DFT results

r2SCAN run on YRe2SiC (Cmcm), (112) surface finished: surface energy σ = 1.97 J/m2
r²SCAN+rVV10 run on GeSbTe (P-3m1) finished: mean atomic volume = 29.1 Å³/atom
r²SCAN+rVV10 run on TlCuTeS3 (P213) finished: shear elastic modulus = 6 GPa, modulus of elasticity = 16 GPa
r2SCAN run on Ti4GeN3 (P63/mmc) finished: shear elastic modulus = 141 GPa, modulus of elasticity = 350 GPa
PBEsol run on CsNb6S8 (P-6) finished: formation enthalpy = -1.28 eV atom⁻¹
r2SCAN run on LiBaAgSiTe4 (I-4), carriers: holes, per-atom: 0.1 finished: r2SCAN superconducting transition temperature at a doping of 0.1 holes per atom = 2.2 K, superconducting critical temperature Tc at a hole doping of 0.1 per atom (anisotropic theory, r2SCAN) = 2.5 K, electron-phonon coupling strength calculated with r2SCAN at a hole concentration of 0.1 per atom = 0.65, r2SCAN logarithmically averaged phonon energy ħω_log at a doping of 0.1 holes per atom = 7.7 meV
r²SCAN+rVV10 run on ZnCo2Se4 (C2/m), (001) facet, NSP calculation finished: surface energy σ = 0.53 J/m2
derived from AMSET without the carriers' screening of phonons (r²SCAN's bands fitted to HSE06's, with spin-orbit coupling), and from the phonons' Boltzmann equation (r²SCAN) run on In4S3 (Pnnm), temperature: 300 finished: figure of merit zT at 600 K and optimal hole doping, with κl scaled from its 300 K value = 0.5